First-principles data

Task: estimate the LDA result for MgCd2S3 (space group P63mc) (+2% biaxial strain in the (10-10) plane).
Answer: average electron effective mass 0.15 mₑ

Q: What does r2SCAN give for GeSi3O8 (space group P3m1)?
A: The average electron effective mass is 0.59 mₑ.

Q: What does PBE give for monoclinic Ba2TeO5 (space group C2/c, monoclinic)?
A: The average electron effective mass is 0.53 mₑ.

Task: estimate the LDA result for LiAlO2 (space group P41212).
Answer: average electron effective mass 0.48 mₑ

Q: What does PBE give for Zr2HfSiO8 (space group I-4m2) (on the lattice of Zr2TiSiO8)?
A: The average electron effective mass is 1.25 mₑ.

Q: What does r2SCAN give for HfGeO4 (space group Pmn21)?
A: The average electron effective mass is 0.39 mₑ.

Task: estimate the PBE result for trigonal Al6P5As (space group P3m1, trigonal).
Answer: average electron effective mass 0.35 mₑ

Task: estimate the GFN1-xTB (tight binding) result for monoclinic Mo2W2SSe7 (space group Cm, monoclinic) (ε_biax = -1.5% in the (100) plane) (remark: doubtful).
Answer: average electron effective mass 0.69 mₑ

Q: What does PBE+SOC give for rhombohedral CdMgS2 (space group R-3m, rhombohedral) (under uniaxial strain of -2.4% in the [11-20] direction) (remark: doubtful)?
A: The average electron effective mass is 0.29 mₑ.

Q: What does PBEsol give for hexagonal Ca3SeTe2 (space group P-6m2, hexagonal)?
A: The average electron effective mass is 0.46 mₑ.

Task: estimate the PBE+U result for ZrWO5 (space group Pmc21).
Answer: average electron effective mass 3.18 mₑ

Task: estimate the PBEsol result for hexagonal diamond Si (space group P63/mmc) (+1.6% uniaxial strain along [0001]).
Answer: average electron effective mass 0.27 mₑ
In the lab, unstrained Si (phase not stated) shows an electron mass of 0.19 m_e (lowest value of the anisotropic mass).

Q: What does LDA give for In2Al3N5 (space group R3m) (+1% biaxial strain in the (0001) plane)?
A: The average electron effective mass is 0.17 mₑ.

Q: What does vdW-DF-cx give for Al2BN3 (space group P3m1) (at 6 GPa) (remark: doubtful)?
A: The average electron effective mass is 0.56 mₑ.

Task: estimate the r2SCAN result for Mg2CdSn5O8 (space group Pm).
Answer: average electron effective mass 0.52 mₑ

Q: What does LAK give for cubic RbCs2AsBr6 (space group Fm-3m, cubic)?
A: The average electron effective mass is 0.51 mₑ.